{"formula": "Co2Rh3Ir4", "sg": "C2/m, No. 12", "xc": "r²SCAN", "net magnetic moment [μB per atom]": 0.00}
{"formula": "VNiRuGa", "sg": "F-43m, No. 216", "xc": "r²SCAN", "net magnetic moment [μB per atom]": 0.50}